Computed values

| formula | space group | functional | shear modulus [GPa] | Young's modulus [GPa] |
|---|---|---|---|---|
| Tl2Cd3PoTe3 | P-3m1 | r2SCAN+rVV10 | 11 | 30 |
| Gd2OsGe | Amm2 | r2SCAN | 32 | 86 |
| Li2GeTeO6 | R3 | r2SCAN+rVV10 | 44 | 115 |
| BaVN2Br | C222_1 | r2SCAN+rVV10 | 32.9 | 83.6 |